First-principles data

| compound | system | theory | remark | barrier to migrate 10 Å from its lowest site [eV] |
|---|---|---|---|---|
| an extra Y atom in amorphous Zr2Al2O7 | charge +3, mean over cells | PBEsol on r²SCAN geometries | not checked against measurements; a learned potential made the glass; a lower path may be missing | 4.10 |
| Ir atom inserted into amorphous Ga2O3 | q = 0 e, averaged over the simulation cells | DD-PBE0 on r²SCAN geometries | not checked against measurements; a learned potential made the glass; charge or spin leaves the guest in some cells; an electronic state is unsure | 3.10 |